Simulation summary

NiPdSi$_{2}$ (P2$_{1}$/m); DFT-PBE; shortest distance from Pd to its first shell of neighbours 2.451 Å; longest distance from Pd to its first shell of neighbours 2.876 Å
Ni$_{2}$O$_{4}$PdPt (C2/m); DFT (LDA); shortest distance from Pd to its first shell of neighbours 1.968 Å; longest distance from Pd to its first shell of neighbours 1.968 Å
Au$_{3}$Pd (C2/m); DFT-PBE; shortest distance from Pd to its first shell of neighbours 2.859 Å; longest distance from Pd to its first shell of neighbours 2.966 Å
Ge$_{3}$PdPt$_{3}$Si (Pm); DFT-PBEsol; shortest distance from Pd to its first shell of neighbours 2.488 Å; longest distance from Pd to its first shell of neighbours 3.001 Å
PdSi$_{3}$Ti$_{2}$V$_{2}$ (Pm); DFT-r2SCAN; shortest distance from Pd to its first shell of neighbours 2.354 Å; longest distance from Pd to its first shell of neighbours 2.991 Å
GeIrPdSi (Pm); DFT (LDA); shortest distance from Pd to its first shell of neighbours 2.413 Å; longest distance from Pd to its first shell of neighbours 2.966 Å
Co$_{5}$NiPd (Cm); DFT-PBE; shortest distance from Pd to its first shell of neighbours 2.554 Å; longest distance from Pd to its first shell of neighbours 2.616 Å